According to r2SCAN+rVV10, CeCs2Cl6 (space group P-3m1) has a computed energy gap of 1.86 eV.